{"compound": "tetragonal YNi4Sb2", "space_group": "No. 136", "method": "PET-OMat-S (machine-learned potential)", "Voigt–Reuss–Hill shear modulus [GPa]": 41.67, "Hill Young's modulus E_H [GPa]": 112.2, "second-order elastic constant C11 [GPa]": 145.5, "second-order elastic constant C12 [GPa]": 103.9, "second-order elastic constant C13 [GPa]": 104.3, "second-order elastic constant C33 [GPa]": 193.4}
{"compound": "orthorhombic K2PbO3", "space_group": "No. 36", "system": "Sc-on-Pb substitution (Sc_{Pb}), 1/6 substitution", "method": "r2SCAN+rVV10", "remark": "doubtful", "theoretical largest energy gap near the Fermi level [eV]": 1.416}
{"compound": "tetragonal ordered In0.875Ga0.125As", "space_group": "No. 119", "system": "Al-on-In substitution (Al_{In}) (site 3 of 3), 1/14 substitution", "method": "SG4", "ΔE_sub [eV]": -0.4}
{"compound": "MgLaY", "space_group": "I4mm", "system": "(100) surface, 5.6 Å film", "method": "GGA-PBEsol", "N(E) within ~0.2 eV of E_F [states/eV per atom]": 1.435}
{"compound": "MnRh4AuGa2", "space_group": "P4/mmm", "system": "neutral Mn vacancy, 32-atom cell, from the pure elements", "method": "r²SCAN", "remark": "doubtful: it includes the strain energy of another functional's geometry", "E_f [eV]": 2.4}
{"compound": "hexagonal Ba4CaAl5Sn", "space_group": "No. 187", "system": "neutral vacancy on the Al sublattice (V_{Al}) (3-fold site), 33-atom supercell, referenced to the pure elements", "method": "MACE-MPA-0 (machine-learned potential)", "E_f [eV]": 1.1}
{"compound": "chalcopyrite CuBS2", "system": "Rh-on-Cu substitution (Rh_{Cu}), 1/8 substitution", "method": "r²SCAN", "a-axis lattice constant [Å]": 5.046, "lattice parameter c [Å]": 8.866, "average distance from the dopant site to its 4 nearest neighbors [Å]": 2.268, "relative change in volume per atom [%]": 0.374}
{"compound": "trigonal AuCu3Sn4 (10-10)", "space_group": "No. 164", "system": "7.2 Å thick film", "method": "r²SCAN", "work function [eV]": 4.3}
{"compound": "monoclinic Ag4AlInGa2S8", "space_group": "No. 12", "method": "GGA-PBEsol", "theoretical band gap [eV]": 0.8}
{"compound": "trigonal CaMg8Y3", "space_group": "No. 156", "method": "HSEsol", "N(E) within ~0.4 eV of E_F [states/eV per atom]": 0.733}
{"compound": "rhombohedral PdPt3Se8", "space_group": "No. 148", "method": "GGA-PBEsol", "remark": "doubtful: differences from other cells or methods may come from unequal k-meshes, smearings or other settings", "bulk modulus K [GPa]": 123}
{"compound": "hexagonal Ta2RuFe3", "space_group": "No. 194", "method": "DFT-LDA", "N(E) within ~0.4 eV of E_F [states/eV per atom]": 1.443, "near-E_F spin polarization [%]": -3.58, "largest on-site spin moment [μ_B]": 0.481}
{"compound": "cubic Ti4Ni5Ag3Al4", "space_group": "No. 215", "method": "SevenNet-0 (machine-learned potential)", "highest Γ-point phonon frequency of the simulation cell [cm⁻¹]": 309.3, "excess enthalpy over a mechanical mixture of Fm-3m TiAg2Al and Fm-3m TiNi2Al [meV/atom]": 73.92}
{"compound": "monoclinic Si11C3", "space_group": "No. 8", "method": "v2-sregTM", "N(E) within ~0.4 eV of E_F [states/eV per atom]": 0.137}
{"compound": "trigonal BaInVF6", "space_group": "No. 156", "system": "neutral He interstitial (He_{i}), 27-atom supercell, referenced to the pure elements", "method": "HSE", "remark": "doubtful: it includes the strain energy of another functional's geometry", "E_f [eV]": 0.8}
{"compound": "LiAlSi2O6", "space_group": "C2/c", "system": "(001) surface, 4.9 Å film", "method": "r²SCAN", "ionization energy [eV]": 6.5}